Within BEEF-vdW on rev-vdW-DF2 geometries, an ordered monolayer of the thiol C12H26S (R-SH → RS* + ½ H2, R = dodecyl) on bare Ni(111) substrate (surface density 3.85 molecules per nm², 1 in each cell) (remark: not checked against measurements; uncertain by about 0.2 μB) is found to have a FM slab spin moment difference, coated minus uncoated of -0.4 μB per molecule.